| crystal | case | method | remark | co-adsorption energy of both molecules before reaction (negative if bound) [eV] |
|---|---|---|---|---|
| amorphous SiO2 with 4.1 Si-CH3 per nm² | etch step (*O)3Si(CH3) + HF(g) + H2O(g) → (*O)3SiF + CH4(g) + H2O(g) (HF replacing CH3, with H2O as the proton's relay), Si site with initial d(Si–O) = 1.62, 1.64, 1.67 Å and d(Si–C) = 1.85 Å, 1.45 nm² supercell | RPBE//r²SCAN+rVV10 | not checked against measurements; one patch of a glass that a learned potential made; one site of one small amorphous model | -0.42 |